Calculated properties

| Compound | System | Functional | Remark | Result |
|---|---|---|---|---|
| Ga(acac)3 adsorbed on α-cristobalite SiO2(101) with 4.9 single silanols per nm² | molecularly adsorbed at 0.61 per nm² | ωB97M-V//r2SCAN+rVV10 | the same calculation in r2SCAN+rVV10 missed its lab check | ΔE_ads (negative means binding) -1.47 eV |
| atomic O adsorbed on bare α-Al2O3(1-102) | surface concentration 0.82E14 cm-2 | r2SCAN+rVV10 | not checked against measurements | ΔE_ads (negative means binding) -1.79 eV; E_ad referenced to 0.5 O2 1.05 eV |
| COS/NH-terminated TiN(111), NH filling the next N layer | molecularly adsorbed at 1.08 per nm² | vdW-DF2 | not checked against measurements; an idealized termination; at best metastable, as a reacted form is lower in r2SCAN+rVV10 | ΔE_ads (negative means binding) -0.23 eV |
| acetic acid adsorbed on Si(100)-(2×1), with one OH and one H on each dimer, and every OH on the same side of the row | molecularly adsorbed at 0.85 per nm² | RPBE-D3//r2SCAN+rVV10 | not checked against measurements; at best metastable, as a reacted form is lower in r2SCAN+rVV10 | ΔE_ads (negative means binding) -0.61 eV |
| S atom adsorbed on H-terminated Ru(0001) (one H per fcc hollow) | surface concentration 0.99E14 cm-2 | RPBE | not checked against measurements | ΔE_ads (negative means binding) -3.74 eV |
| pyridine adsorbed on fluorinated rutile TiO2(110), with 5.2 terminal F and 5.2 bridging F per nm² | coverage 0.87 per nm², intact | ωB97M-V//r2SCAN+rVV10 | not checked against measurements; depends on the slab's thickness; the surface is metastable, as it has a lower form | ΔE_ads (negative means binding) -0.68 eV |
| AlHF2 adsorbed on Mo(110) | - | r2SCAN+rVV10//rev-vdW-DF2 | the same calculation in rev-vdW-DF2 missed its lab check; a bond is so stretched that an adsorbate may be little more than its pieces | binding energy to the surface (negative if bound) -2.80 eV; formation energy E_f with respect to solid aluminum and gaseous HF and H2 -4.97 eV |
| py adsorbed on a clean copper (111) surface (py = pyridine) | molecularly adsorbed at 1.14 per nm² | rev-vdW-DF2 | the same calculation in r2SCAN+rVV10 missed its lab check | ΔE_ads (negative means binding) -0.80 eV |